Calculated properties

- otherwise bare NiSi(010) slab (Pnma, with b the smallest lattice parameter) carrying 10.6 N adatoms per nm², 1.13 nm^2 surface supercell: r2SCAN+rVV10 (remark: a rebuilt layer, which a real surface needn't reach; the starting surface has a lower form) mean Bader charge before the modification (surface Si bonded to 3 N of the added atoms) 0.41 e, mean Bader charge after the modification (surface Si bonded to 3 N of the added atoms) 2.55 e, mean length of the intact back bonds to Ni before the modification (surface Si bonded to 3 N of the added atoms) 2.428 Å, mean length of the intact back bonds to Ni after the modification (surface Si bonded to 3 N of the added atoms) 2.439 Å
- amorphous oxide of In and Ga in the atomic ratio 2:1, Ga atom (bonded to 5 O; to 4 O without the defect; 3.77 Å from the defect) at interstitial H (charge -1; as H on metal; nearest metals Ga at 1.5 Å, In at 2.5 Å, Ga at 2.6 Å, Ga at 3.1 Å and In at 3.4 Å): HSE06 on r2SCAN geometries (remark: such values missed their lab check; a learned potential made the glass; usually not the lowest form at this charge; includes a lasting rearrangement of the glass) quadrupole coupling C_Q of ⁷¹Ga 19.2 MHz
- a-InGaZnO (In:Ga:Zn = 5:1:3), O atom (bonded to 2 In and 1 Ga; 3.09 Å from the defect) at an O vacancy (charge 0; the missing O was bonded to 2 In and 2 Zn; nearest metals Zn at 1.6 Å, Zn at 1.7 Å, In at 2.0 Å, In at 2.3 Å and Ga at 3.3 Å): DFT (r2SCAN) (remark: not checked against measurements; a learned potential made the glass; the structure isn't a minimum in HSE06; with the core hole its sign may differ) initial-state O 1s binding-energy shift (relative to its element's mean in the defect-free film) 0.17 eV, initial-state O 1s binding-energy shift (relative to the same atom without the defect) 0.02 eV
- single Na adatom on bare α-quartz SiO₂(0001), closed by siloxane bridges: transition-state theory on rev-vdW-DF2 (remark: the same calculation in r2SCAN+rVV10 missed its lab check on barriers; the search for paths was incomplete; a saddle lies slightly off the traced path; the prefactor is assumed, and may be tenfold off; only a scale, as the barrier is under 3 kT) rate per path of hopping in the easiest direction (400 °C) 1.2e+12 s⁻¹
- Ta(NtBu)(NEt2)3 adsorbed on Si(100)-(2×1), with one F on each dimer atom, undissociated, 0.42 molecules/nm²: RPBE-D3//r2SCAN+rVV10 (remark: not checked against measurements; at best metastable, as a reacted form is lower in r2SCAN+rVV10) adsorption energy (negative if bound) -0.47 eV
- surface reaction CH₃CH₂OH(ads) → CH₂CH₂OH(ads) + H(ads) on Cp-covered Mo(110) (2.3 Cp nm⁻²), cell cross-section 1.75 nm^2: RPBE//rev-vdW-DF2 (remark: the reactant is unbound in this method, so this means little) activation barrier from the adsorbed reactant 1.03 eV
- the aqueous oxidation of the Ga-P bond of Ga(OH)2(H2O)-PH2 (a cluster model of GaP) by H2O2, 6 further explicit waters, etchant at 1 mol/L, multistep oxidation: ωB97M-V/SMD//B3LYP-D4 (remark: this method missed its lab check; probably too high, as this functional overestimates saddles with a long O-O bond; the metal has fewer neighbors than in many solids, so may react far more easily than its film; the metal may hold too few waters; ωB97M-V's barriers on metals are below measured ones) gas-phase electronic part of the Gibbs energy barrier at 25 °C 130.7 kJ/mol, continuum solvation part of the Gibbs energy barrier at 25 °C -21.7 kJ/mol, zero-point part of the Gibbs energy barrier at 25 °C -10.2 kJ/mol, thermal enthalpy part of the Gibbs energy barrier at 25 °C -1.5 kJ/mol, entropic (-TΔS) part of the Gibbs energy barrier at 25 °C 1.9 kJ/mol
- amorphous Ga2O3, Ga atom (with a share of the trapped electrons; neighbours O at 1.85, 1.93 and 1.99 Å; nearest metal Ga at 2.47 Å; 1.46 Å from the defect) at an O vacancy with one H 2.4 Å away (charge -1; as H on metal; the missing O was bonded to 4 Ga; the metals nearest to the vacant site are Ga at 1.2 Å, Ga at 1.5 Å, Ga at 3.2 Å, Ga at 3.4 Å and Ga at 3.4 Å): DFT (r2SCAN) (remark: not checked against measurements; a learned potential made the glass; metals trap two of the electrons; without the cell's charged background, about 0.2 eV higher per unit of positive charge; with the core hole its sign may differ) initial-state Ga 1s binding-energy shift (relative to its element's mean in the defect-free film) 0.29 eV, initial-state Ga 1s binding-energy shift (relative to the same atom without the defect) 0.56 eV
- silicon vacancy (V_Si) in the vicinity of the Si(001)-HfSiO₄ interface, interface 1: upper (001) face of Si next to HfSiO₄, distance into Si: 3.1 Å, site coordination: 4 Si: hybrid DFT (HSE06) (remark: one site in one model; one charge is only metastable; includes a wider rearrangement of the stack; the defect moves or rebonds away from this site; this method missed its lab check) vertical level above valence band of Si (charge -1 to 0) 1.21 eV, relaxation energy after the vertical transition (charge -1 to 0) 0.15 eV, mass-weighted displacement ΔQ between the charge states (0/-1) 2.8 amu^½ Å
- amorphous Ga-Zn oxide (Ga:Zn = 1:2), Zn atom (bonded to 4 O at 1.91 to 2.37 Å), defect-free, quenched sample 3: LAK on r2SCAN geometries (remark: such values missed their lab check; a learned potential made the glass) quadrupole coupling C_Q of ⁶⁷Zn 40.7 MHz
- cubic InP in F-43m, no. 216, Hf hopping between interstitial positions, path: the lowest for long-range travel, charge +4: DFT (PBEsol) (remark: the same calculation in r2SCAN missed its lab check) migration volume (positive if pressure raises the barrier) 2.1 Å³, slope of the migration barrier with tensile biaxial strain in the (001) plane -8 meV/%, slope of the migration barrier with tensile strain under uniaxial stress along [110] (minimum over orientations) -29 meV/%, slope of the migration barrier with tensile strain under uniaxial stress along [110] (maximum over orientations) 21 meV/%
- H-elimination step cyclo[C(CH₂CH₂)CHCHCHCH]* → cyclo[C(CH₂CH)CHCHCHCH]* + H* on an Ir(100) slab: optB88-vdW//rev-vdW-DF2 (remark: not checked against measurements) reaction energy (each species adsorbed separately) -0.41 eV
- monoclinic HfO₂(-111) bearing 2.3 terminal OH and 2.3 bridging OH per nm² (hydroxylated), reaction O-H* + NbF5 → O-NbF4* + HF (first ligand exchange), slab area 1.31 nm² per cell: RPBE//r2SCAN+rVV10 (remark: not checked against measurements; other bonds change too) adsorption energy before reaction (negative if bound) -1.35 eV
- cubic RhAl in Pm-3m, no. 221, interstitial He (Heᵢ), He partial pressure 1 bar, compound phases not considered: DFT (r2SCAN) (remark: not checked against measurements) log10 of the solubility in He atoms per host atom (100 °C) -81.3, log10 of the solubility in He atoms per host atom (400 °C) -47.5, log10 of the solubility in He atoms per host atom (800 °C) -31.8
- amorphous oxide of In and Zn in the atomic ratio 1:3, O atom (bonded to 1 In and 3 Zn; 2.98 Å from the defect) at interstitial H (charge -1; as a hydroxyl; nearest metals Zn at 2.4 Å, Zn at 2.4 Å, Zn at 2.7 Å, Zn at 2.8 Å and Zn at 2.9 Å): DFT (r2SCAN) (remark: such values missed their lab check; a learned potential made the glass; it may ionize in a larger cell; metals trap two of the electrons, and in HSE06 such forms are almost never as stable as charge +1; includes a lasting rearrangement of the glass) quadrupole coupling C_Q of ¹⁷O -2.60 MHz, field-gradient asymmetry η 0.31
- gas-phase proton-transfer reaction RhClI₂ + HI → RhI₃ + HCl: ωB97X-D3(BJ) Rh-I distance (new bond in the first product) 2.45 Å, Rh-I Mayer bond order (new bond in the first product) 1.22, Hirshfeld charge on the Rh in the first product 0.24 e, H-Cl distance (new bond in the second product) 1.28 Å, H-Cl Mayer bond order (new bond in the second product) 0.99
- WSi2 in I4/mmm, P migration by the interstitial mechanism, on the way P takes a site of Si and pushes that atom out, at the highest saddle for diffusion along [001], P next to 2 Si and 2 W: DFT (r2SCAN) shortest P-Si distance 2.10 Å, shortest P-W distance 2.20 Å, distance of P from the nearest ideal Si site 1.48 Å, length of P's hop 1.43 Å
- pristine (001) facet of C54-type TiSi₂, C atom (in C3H9Si; bonded to 3 H and Si; one of 2 alike) of reacted SiMe3F (split into C3H9Si (on Si and Ti) and F (on Ti)), at a coverage of 0.64/nm²: r2SCAN on r2SCAN+rVV10 geometries (remark: the thin slab distorts; the surface is metastable, as it has a lower form; other products may be lower) Bader charge of C (ground state) -0.75 e, Bader charge of C (with the core hole, counting its charge) -1.41 e, adsorbate's gain of Bader electrons with the core hole (which overstates the charge transfer) 0.67, range of the initial-state C 1s shifts over the like atoms (highest less lowest) 0.19 eV
- β-Si3N4(0001) with 6.0 NH2 and 6.0 NH per nm², reaction N-Ti(NMe2)3* + NH3 + NH3 → N-Ti(NH2)(NMe2)2* + HNMe2 + NH3 (co-reactant's ligand exchange; following N-H* + Ti(NMe2)4 → N-Ti(NMe2)3* + HNMe2; the grafted Ti is bonded to one NH of the surface), 1.50 nm² cell: transition-state theory on HSE06-D3(BJ)//r2SCAN+rVV10 with a CCSD(T) cluster correction (remark: r2SCAN+rVV10 missed its lab check on barriers) log10 of the rate constant of crossing the barrier in s⁻¹ (from the adsorbed state, 100 °C) -0.6, log10 of the rate constant of crossing the barrier in s⁻¹ (from the adsorbed state, 200 °C) 1.9, log10 of the rate constant of crossing the barrier in s⁻¹ (from the adsorbed state, 300 °C) 3.5, log10 of the rate constant of crossing the barrier in s⁻¹ (from the adsorbed state, 400 °C) 4.6
- orthorhombic Si₂N₂O in Cmc2₁, no. 36, substitutional Mn on the Si site (MnSi), charge 0, spin 3/2, about C1 symmetry, nucleus: N with 2 Si at 1.73 Å and 1 Mn at 1.81 Å, 1.81 Å from the atom with the most spin: hybrid DFT (HSE06) isotropic ¹⁴N hyperfine coupling a -4.92 MHz, axial ¹⁴N hyperfine coupling b (A∥ = a + 2b) -1.77 MHz, quadrupole coupling eQVzz/h of ¹⁴N -1.99 MHz, field-gradient asymmetry η 0.74, net spin on the atom (in its Voronoi cell) -0.042 electrons, net s spin on the atom (in its PAW sphere) -0.006 electrons
- clean (110)-oriented In₀.₅Ga₀.₅As surface, C atom (bonded to 3 H and N; one of 4 alike) of intact adsorbed SiMe2(NMe2)2, at a coverage of 0.69/nm²: HSE06 ΔSCF on r2SCAN+rVV10 geometries (remark: its lab check passed, but had no case like this; the alloy is an ordered stand-in) core-level C 1s binding energy (from the vacuum level of the adsorbate-free surface, calibrated to one measured line) 290.84 eV
- amorphous oxide of Ga and Zn in the atomic ratio 5:1, O atom (bonded to 3 Ga; 3.54 Å from the defect) at interstitial H (charge -1; as a hydroxyl; nearest metals Ga at 2.3 Å, Ga at 2.4 Å, Ga at 2.4 Å, Zn at 2.7 Å and Ga at 3.1 Å): LAK on r2SCAN geometries (remark: such values missed their lab check; a learned potential made the glass; metals trap two of the electrons; includes a lasting rearrangement of the glass) quadrupole coupling C_Q of ¹⁷O 4.16 MHz
- bare (110) surface of rutile TiO₂, surface O atom (bonded to H and 2 Ti; level with the adsorbate-free surface's top heavy atom) beside reacted acetic acid (split into C2H3O2 (on Ti) and H (on O)), at a coverage of 0.87/nm²: r2SCAN ΔSCF on r2SCAN+rVV10 geometries (remark: other products may be lower) core-level O 1s binding energy (from the vacuum level of the adsorbate-free surface, calibrated to one measured line) 537.33 eV, core-level O 1s binding-energy shift (relative to the substrate's own line) 1.27 eV, initial-state part of the O 1s shift (relative to the substrate's own line) 0.00 eV, final-state (screening) part of the O 1s shift (relative to the substrate's own line) 1.27 eV
- zinc-blende AlAs in F-43m, C on As's site next to interstitial H, charge 0, C3v symmetry, local vibrational mode: the 6th highest of 9, mostly of atoms other than the defect's H and C, 2-fold degenerate, in a phonon gap: DFT (r2SCAN) (remark: its lab check passed, but had no case like this) isotope shift of the harmonic wavenumber (D in place of the defect's H) -6.7 cm-1, harmonic H/D wavenumber ratio (D in place of the defect's H) 1.022